Simulation summary

* Ru3Ni2Al5 (P2/m): TPSS DOS within ~0.4 eV of EF 0.294 states/eV per atom
* SrRh2Zn2 (I4/mmm): r2SCAN+SOC DOS within ~0.4 eV of EF 0.540 states/eV per atom